At the the study of adsorption in HSE06+D4 (starting from r2SCAN+rVV10's structures) level, the (100) Cd2P3SbSn2 surface (No. 5) shows an adsorption energy of CO by HSE06+D4 of -0.34 eV. At the the study of adsorption in HSE06+D4 (starting from r2SCAN's structures) level, a (001)-oriented surface of sarabauite (CaO10S6Sb10) shows an adsorption energy of CO by HSE06+D4 of -0.37 eV. According to the study of adsorption in HSE06+D4 (starting from r2SCAN+rVV10's structures), the (110) chalcopyrite InLiSe2 surface has an adsorption energy of CO by HSE06+D4 of -0.37 eV. According to the study of adsorption in HSE06+D4 (starting from r2SCAN+rVV10's structures), the (001) SbSnTe3 surface (No. 11) has an adsorption energy of CO by HSE06+D4 of -0.12 eV.